rhombohedral nickel(II) sulfide (02-21)/tetragonal zinc fluoride (110); r2SCAN+rVV10 with HSE06 band edges (remark: this method failed a lab check: a barrier's change between two metals on one substrate); electron Schottky barrier 1.50 eV; hole Schottky barrier 4.65 eV
P-4m2 HgCdTe2(100) [zincblende (110)] on Pbam PbZrO3(100); r2SCAN+rVV10; W_sep 0.355 J/m²; minimum distance across the interface d_min 2.21 Å; interface dipole Δ 0.424 eV
rhombohedral cadmium cyanamide (11-20)/α-ThSiO4(100) interface, coincidence cell 2; r2SCAN+rVV10; W_sep 1.05 J/m²; minimum distance across the interface d_min 2.17 Å; interface dipole Δ -0.683 eV
β-Mo2N(001)/cubic chromium nitride (100) interface; r2SCAN+rVV10; minimum distance across the interface d_min 2.08 Å; interface dipole Δ 0.367 eV
bilayer with magnesium hydroxide on top of WSi2N4; HSE06 with r2SCAN's spin-orbit shift; computed band gap of WSi2N4 2.73 eV; computed band gap of Mg(OH)2 4.69 eV
cubic hafnium oxide (110)/cubic silicon(100) interface; r2SCAN+rVV10; minimum distance across the interface d_min 1.70 Å; interface dipole Δ -2.28 eV
F-43m CuI(110) on P63/mmc MoTe2(0001), fit 2; r2SCAN+rVV10 with HSE06 band edges; VBO (CuI − MoTe2) -0.448 eV; CBO (CuI − MoTe2) 0.899 eV
SnGe7Te8 in R3m; r2SCAN+rVV10; B_0 36 GPa